DFT results

WC run on Zn2KRbSb2 (P-3m1, no. 164) finished: conduction-band effective mass = 0.05 m_0
optB86b-vdW run on CdLiRbO2 (P3m1, no. 156) finished: conduction-band effective mass = 0.28 m_0
GGA-PBEsol run on ZnCd2SeTe2 (I-4m2, no. 119) finished: conduction-band effective mass = 0.06 m_0
DFT-LDA run on NaAsSe2 (R-3m, no. 166) finished: conduction-band effective mass = 0.14 m_0
GGA-PBEsol run on GeSSe (I212121) finished: conduction-band effective mass = 0.51 m_0
rVV10 run on Hg4At3Br5 (Cm, no. 8) finished: conduction-band effective mass = 0.27 m_0
r2SCAN+D3(BJ)-ATM run on AuRb3CsICl2 (Pm, no. 6) finished: conduction-band effective mass = 0.79 m_0
GGA-PBEsol run on PbThK2SeS3 (Pm, no. 6) finished: conduction-band effective mass = 0.81 m_0
HSE06 hybrid DFT run on CdSnGeZnS4 (Pm, no. 6) finished: conduction-band effective mass = 0.53 m_0
rVV10 run on Sn2SiS3Se3 (P3m1, no. 156) finished: conduction-band effective mass = 0.55 m_0
r2SCAN meta-GGA run on Sr2SeF2 (I4/mmm) finished: conduction-band effective mass = 0.63 m_0
GGA-PBEsol run on Zn4Se2STe (Pm, no. 6) finished: conduction-band effective mass = 0.11 m_0
DFT-LDA run on TeAsCl (P63mc) finished: conduction-band effective mass = 0.19 m_0
r2SCAN+D4 run on Zn3BeSSe3 (P3m1, no. 156) finished: conduction-band effective mass = 0.19 m_0
OFR2 run on HfBaN2 (I-42d, no. 122) (remark: doubtful) finished: conduction-band effective mass = 0.36 m_0
r2SCAN meta-GGA run on Be2PbSnSeTe3 (Pm, no. 6) finished: conduction-band effective mass = 0.27 m_0